Simulation summary

Task: estimate the r2SCAN meta-GGA result for the (110) surface of Al2Se3 [Cc] (remark: may be polar).
Answer: γ_surf 0.44 J m⁻²

Task: estimate the r2SCAN meta-GGA result for the (101) surface of Fe4Al3Si [I4/mmm].
Answer: γ_surf 1.60 J m⁻²

Task: estimate the r2SCAN meta-GGA result for a (001)-oriented orthorhombic Ba₃Ag₃Zn surface [No. 63].
Answer: γ_surf 0.44 J m⁻²

Q: What does r2SCAN meta-GGA give for a (210)-oriented monoclinic YSbO₄ surface [No. 14]?
A: The γ_surf is 1.34 J m⁻².

Q: What does r2SCAN meta-GGA give for a (001)-oriented tetragonal Th₂Pd surface [No. 140]?
A: The γ_surf is 1.29 J m⁻².

Task: estimate the r2SCAN meta-GGA result for a (10-1)-oriented monoclinic SiPN₃ surface [No. 4].
Answer: γ_surf 1.40 J m⁻²

Task: estimate the r2SCAN meta-GGA result for a (001)-oriented orthorhombic WGe₂ surface [No. 62].
Answer: γ_surf 1.88 J m⁻²

Q: What does r2SCAN meta-GGA give for a (100)-oriented cubic La₁₂Ni₆Pb surface [No. 204] (non-spin-polarized)?
A: The γ_surf is 0.88 J m⁻².

Task: estimate the r2SCAN meta-GGA result for the (001) surface of PdSiS3 [C2/m].
Answer: γ_surf 0.03 J m⁻²

Q: What does r2SCAN meta-GGA give for a (11-1)-oriented monoclinic ordered CuGaTe₁.₅Se₀.₅ surface [No. 5]?
A: The γ_surf is 0.37 J m⁻².

Q: What does r2SCAN meta-GGA give for a (01-12)-oriented trigonal NaAgGa₂O₄ surface [No. 164]?
A: The γ_surf is 0.78 J m⁻².

Task: estimate the DFT (PBEsol) result for a (110)-oriented tetragonal CaAg₂Ge₂ surface [No. 139].
Answer: γ_surf 0.99 J m⁻²

Q: What does r2SCAN meta-GGA give for a (001)-oriented monoclinic Nb₂NiSi₂ surface [No. 12] (non-spin-polarized)?
A: The γ_surf is 2.39 J m⁻².

Task: estimate the r2SCAN meta-GGA result for a (11-21)-oriented hexagonal LuCo₃Be₂ surface [No. 191].
Answer: γ_surf 2.31 J m⁻²

Q: What does r2SCAN+rVV10 give for a (100)-oriented triclinic K₂SnSe₃ surface [No. 2]?
A: The γ_surf is 0.24 J m⁻².

Task: estimate the r2SCAN meta-GGA result for the (10-12) surface of NiAs-type AlP [P63/mmc].
Answer: γ_surf 0.77 J m⁻²

Task: estimate the r2SCAN meta-GGA result for the (101) surface of ScNiGe [Pnma] (no spin).
Answer: γ_surf 1.42 J m⁻²

Task: estimate the r2SCAN meta-GGA result for a (211)-oriented pyrite-type RhSe₂ surface.
Answer: γ_surf 0.51 J m⁻²

Q: What does r2SCAN meta-GGA give for a (112)-oriented tetragonal BaLa₂ZnO₅ surface [No. 140] (remark: may be polar)?
A: The γ_surf is 1.35 J m⁻².

Q: What does r2SCAN+rVV10 give for a (001)-oriented tetragonal Ga₄GeBi₂Te surface [No. 121]?
A: The γ_surf is 0.68 J m⁻².

Task: estimate the r2SCAN+rVV10 result for a (10-11)-oriented trigonal TbAl₂Ge₂ surface [No. 164].
Answer: γ_surf 0.95 J m⁻²

Task: estimate the r2SCAN+rVV10 result for a (102)-oriented tetragonal CuCd₂GaTe₄ surface [No. 82].
Answer: γ_surf 0.43 J m⁻²

Q: What does r2SCAN meta-GGA give for a (10-2)-oriented monoclinic TlV₃O₈ surface [No. 11]?
A: The γ_surf is 0.27 J m⁻².

Task: estimate the r2SCAN+rVV10 result for a (210)-oriented orthorhombic HgCdPCl surface [No. 33] (remark: perhaps lowered by a distortion).
Answer: γ_surf 0.50 J m⁻²

Q: What does r2SCAN meta-GGA give for the (201) surface of C4N6 [Cmce]?
A: The γ_surf is 0.06 J m⁻².

Q: What does r2SCAN meta-GGA give for a (101)-oriented tetragonal MnCoSi₄ surface [No. 87]?
A: The γ_surf is 1.54 J m⁻².

Task: estimate the r2SCAN meta-GGA result for a (001)-oriented orthorhombic Sc₃InO₂ surface [No. 59].
Answer: γ_surf 1.06 J m⁻²

Q: What does r2SCAN meta-GGA give for the (103) surface of Sr2CaO3 [Fddd]?
A: The γ_surf is 0.65 J m⁻².

Task: estimate the r2SCAN meta-GGA result for the (311) surface of BaSrMo2O6 [Fm-3m].
Answer: γ_surf 1.46 J m⁻²

Q: What does r2SCAN meta-GGA give for a (021)-oriented monoclinic NaLaMgWO₆ surface [No. 12]?
A: The γ_surf is 1.10 J m⁻².

Task: estimate the r2SCAN meta-GGA result for a (101)-oriented tetragonal Fe₅Al₂Si surface [No. 139] (remark: perhaps lowered by a distortion).
Answer: γ_surf 1.93 J m⁻²

Q: What does r2SCAN+rVV10 give for a (120)-oriented tetragonal Ti₄MoTe₄ surface [No. 87]?
A: The γ_surf is 0.53 J m⁻².